* alpha-quartz silicon dioxide, nearest-neighbor B_{Si}–B_{Si} pair, charge -1, spin 1/2, about C1 symmetry, nucleus: O with 1 B at 1.43 Å and 1 Si at 1.59 Å, 2.39 Å from the atom with the most spin: hybrid DFT (HSE06) principal ¹⁷O hyperfine value (smallest in size) 4.53 MHz, principal ¹⁷O hyperfine value (middle in size) 4.64 MHz, principal ¹⁷O hyperfine value (largest in size) -26.8 MHz, core-polarization part of the isotropic ¹⁷O hyperfine coupling 8.42 MHz
* monoclinic HfO2 (space group P21/c), C on O's site, charge +1, spin 1/2, on the O site with 3 Hf at a mean 2.08 Å, about C1 symmetry, nucleus: O with 1 C at 1.46 Å and 3 Hf at 2.20 to 2.22 Å, 1.46 Å from the atom with the most spin: hybrid DFT (HSE06) principal ¹⁷O hyperfine value (smallest in size) 0.12 MHz, principal ¹⁷O hyperfine value (middle in size) 1.89 MHz, principal ¹⁷O hyperfine value (largest in size) -32.8 MHz, core-polarization part of the isotropic ¹⁷O hyperfine coupling 7.92 MHz